Calculated properties

Zr₂HfS₆ in C2/m by r2SCAN+rVV10 → average on-site harmonic force constant for hafnium 184 N/m, average on-site harmonic force constant for zirconium 176 N/m, average on-site harmonic force constant for sulfur 132 N/m
Na8SnSb4 in Fd-3m by r2SCAN+rVV10 → average on-site harmonic force constant for sodium 27 N/m, average on-site harmonic force constant for tin 131 N/m, average on-site harmonic force constant for antimony 70 N/m